KCdSb in P4/nmm, Ga substituting for Cd, 1 in 8 by PBE (remark: doubtful: it includes the strain energy of another functional's geometry) => substitution energy 0.2 eV
tungsten digermanide (WGe2) in I4/mmm, no. 139, neutral tungsten vacancy, 48 atoms per supercell by PBEsol => mean outward shift of the defect site's first shell of neighbours -0.052 Å, largest shift of a host atom 0.062 Å
ZB gallium(III) arsenide, (110)-oriented surface, 10.1 Å thin film by PBEsol+D3(BJ) => ionization potential 4.9 eV [lab value: ionisation energy 5.5 eV (zinc blende, single crystal, (110) face, cleaved in UHV)]
SnZrS4 in P2/m, no. 10 by LDA (remark: doubtful: it includes the strain energy of another functional's geometry) => formation energy -1.0 eV/atom
Al5P2As3 in R3m, no. 160, neutral oxygen in an interstitial position, supercell size: 40 atoms, reference: pure elements by SevenNet-0+D3(BJ) (machine-learned potential) => formation energy -1.3 eV
SnNiAg2 in Pmn21, no. 31, (100)-oriented surface, 9.1 Å thin film by PBEsol => surface energy 1.0 J/m2
YLaSi in I4/mmm, no. 139, (100)-oriented surface, 8.9 Å thin film by PBEsol => work function 2.8 eV
NbSiC2 in P-4m2, no. 115, substitutional boron on the carbon site, 1 in every 16 substituted by PBEsol => lattice constant a 3.206 Å, lattice constant c 4.798 Å, mean distance from the doped site to its 4 nearest neighbours 2.084 Å, change in volume per atom 0.829 %
AlGaN2 in R3m, no. 160, (11-20)-oriented surface, 6.3 Å thin film by HSE06@PBE => electron affinity 3.5 eV
CsCl-type CdSr by PBE => density of states within about 0.4 eV of the Fermi level 0.751 states/eV per atom, Drude plasma energy (mean over directions) 4.778 eV, resistivity times mean free path, ρλ (mean over directions) 14.92 10⁻¹⁶ Ω m²
Zn4SSeTe2 in P-42m by r2SCAN => lattice constant a 5.834 Å, lattice constant c 5.800 Å
BiSbSeTe2 in C2/m, no. 12, sheet, 2-layer stack by HSE06@PBE => calculated smallest direct gap 0.869 eV